Computed values

TaW$_{2}$Mo$_{2}$ intermetallic (R-3m) | r2SCAN+SOC | formation energy -0.07 eV per atom
BaSr2Sc2O6 (I4/mmm), Bi substituting for Sr, 1 in 6 | LDA (remark: doubtful) | net spin moment of the cell 0.124 μB | largest spin moment on one atom 0.012 μB
HfTi$_{3}$C$_{3}$N (R3m), sodium substitutional on hafnium (Na$_\text{Hf}$), on 1 of 4 sublattice sites | r2SCAN | density of states within about 0.4 eV of the Fermi level 0.160 states/eV per atom
strontium antimonide Sr$_{2}$Sb (I4/mmm), (100)-oriented surface, 12.4 Å thick film | PBEsol | computed band gap 0.00 eV
Cs$_{2}$SeF$_{2}$Cl$_{4}$ (I4/mmm), neutral cesium vacancy (V$_\text{Cs}$), 36-atom supercell, referenced to the pure elements | LDA (remark: doubtful: it includes the strain energy of another functional's geometry) | formation energy 6.14 eV
BaSbO2Cl (Cmcm), (100) surface, 8.7 Å film | r2SCAN | ionization potential 5.90 eV
ZrPt$_{2}$S$_{2}$Te$_{4}$ (P3m1) | rev-vdW-DF2 | density of states within about 0.4 eV of the Fermi level 0.443 states/eV per atom
PbS (P63/mmc), (11-20) surface, 8.1 Å film | HSEsol | computed band gap 1.41 eV [measured: bulk PbS (NaCl type, Fm-3m): band gap = 0.42 eV]
CdZn2Se3 (Cc), (010) surface, 6.1 Å film | mBEEF | electron affinity 3.82 eV
Mg$_{2}$AuAg intermetallic (Fm-3m), palladium substitutional on gold (Pd$_\text{Au}$), on 1 of 16 sublattice sites | r2SCAN (remark: doubtful) | density of states within about 0.4 eV of the Fermi level 0.253 states/eV per atom
ThRuSi3 (I4mm) | r2SCAN+SOC | formation energy -0.75 eV per atom
copper thallium indium telluride Cu$_{4}$Tl$_{3}$InTe$_{8}$ (C2) | PBEsol | density 6.839 g/cm³ | mean distance to the nearest neighbour 2.627 Å | lattice constant a 8.811 Å | lattice constant b 12.51 Å | lattice constant c 8.822 Å | β of the conventional cell 90.01 °